Computed values

We ran LDA on GaSiO3 in No. 162 (remark: doubtful: it includes the strain energy of another functional's geometry) and found that its formation energy per atom is -2.57 eV atom⁻¹.

When CdRb2GeO4 in No. 82 is calculated with PBEsol, the m_e* is 0.37 mₑ.